Calculations on one Cl2 molecule in a-SiO2 (normal density, bond-switching model) with rev-vdW-DF2 on r²SCAN+rVV10 geometries (remark: not checked against measurements; the glass is a bond-switching model) yield a solution energy E_sol at the lowest-energy site (gas-phase reference, negative = bound, median over 5 simulation cells) of -0.43 eV.